SevenNet-l3i5 (machine-learned potential) predicts that orthorhombic RhNi3Si2 [Pmc21] has a Hill shear modulus of 54.15 GPa, a Young's modulus (Voigt–Reuss–Hill average) of 148.4 GPa, a ν_VRH of 0.370, a polycrystalline P-wave velocity of 5.798 km s⁻¹, a transverse sound velocity vt of the polycrystalline aggregate of 2.630 km s⁻¹ and a θD from the mean sound velocity of 387.2 K.